We ran DD-r2SCAN on a substitutional Fe impurity at the Sn site in cassiterite (tin dioxide) (spin magnetic moments of 3 and 4 μB in charge states +1 and 0, respectively) (remark: such barriers missed their lab check, and real ones can be far lower) and found that its Marcus barrier for electron capture in charge state +1 is 1.68 eV and its hole capture barrier from Marcus theory (initial charge state 0) is 0.00 eV.